| Formula | System | Theory | Remark | Lower limit of log10 of the uptake rate on Cu(111) over that on SiOCH (150 °C) | Upper limit of log10 of the uptake rate on Cu(111) over that on SiOCH (150 °C) |
|---|---|---|---|---|---|
| bare Cu(111) against SiOCH (modelled by methylated amorphous SiO$_{2}$ with 2.8 Si-CH$_{3}$ and 1.4 OH per nm²) | initial uptake of bis(ethylcyclopentadienyl)ruthenium after the inhibitor hexanethiol (100 Pa; a layer with a one-molecule gap in each cell wherever it stays), precursor pressure of 10 Pa | transition-state theory on rev-vdW-DF2//r2SCAN+rVV10 (no better than guessing on published processes) | this method missed its lab check on sticking probabilities; first steps on ideal surfaces, not a film's selectivity; one patch of a glass that a learned potential made; the limits are for a further step that takes 1 s or no time; the slab may have a lower form; this approach missed its lab check on selectivity; uptake on Cu(111) is rough; uptake on SiOCH may be too high | -15.9 | -12.9 |